DFT results

We ran r²SCAN on an O vacancy with added OH near the interface of SiO2 on Si0.75Ge0.25(001) strained to Si (at a depth of 0.3 Å in the Si0.75Ge0.25 from interface 1) (remark: one site in one model; this method missed its lab check) and found that its O–H separation at charge state +1 is 0.984 angstrom, its harmonic O-H stretch wavenumber, charge state +1 is 3435 cm-1, its anharmonically corrected O-H stretching frequency, q = +1 is 3205 cm-1, its harmonic O-D stretch wavenumber at charge state +1 is 2501 cm-1 and its anharmonic O–D stretching-mode wavenumber (q = +1) is 2379 cm-1. When C on O's site with added H near the interface of amorphous Al2O3 on amorphous InGaZn4O7 (0.3 Å into the amorphous Al2O3 from interface 1) is calculated with r²SCAN (remark: one site in one model; the passivant doesn't stay bonded at the defect; this method missed its lab check), the O–H separation at charge state +7 is 0.965 angstrom, the harmonic O-H stretch wavenumber, charge state +7 is 3764 cm-1, the anharmonically corrected O-H stretching frequency, q = +7 is 3587 cm-1, the harmonic O-D stretch wavenumber at charge state +7 is 2740 cm-1 and the anharmonic O–D stretching-mode wavenumber (q = +7) is 2646 cm-1.